formula; space group; theory; density [g/cm³]; energy above competing phases [meV/atom]; cohesive energy [eV/atom]; states at Fermi level [per eV per atom]
Na₂GeOsO₆; P2₁/c; r²SCAN; 6.56; 85; 4.66; 0.28